First-principles data

HSEsol gives SrRuO3 [I4/mcm, #140] a calculated E_gap of 0.00 eV. Measurements on SrRuO3 (Pnma) find a band gap of 0 eV (a metal, no gap). GLLB-SC gives Hf4ZrSe10 [C2/m, #12] a calculated E_gap of 1.15 eV.